r2SCAN+rVV10 predicts that C20H26CdN4O12S2 (P-1) has an energy separation between the two highest valence bands of 0.02 eV.